DFT results

According to r²SCAN+rVV10, tetragonal LaCuOTe (lanthanum copper oxytelluride) (P4/nmm) has a net moment of 0.00 μB per atom.
At the r²SCAN+rVV10 level, monoclinic ZnAgCl$_{3}$ (C2/c) shows a net moment of 0.00 μB per atom.
At the HSE06 level, tetragonal ZnHgMg$_{2}$S$_{4}$ (I-42m) shows a calculated least direct gap of 2.80 eV, a density of 4.06 g/cm³ and an energy above competing phases of 15 meV/atom.
According to r2SCAN, Li2CoGa8 (P4/mmm) has an energy of formation of -0.18 eV per atom.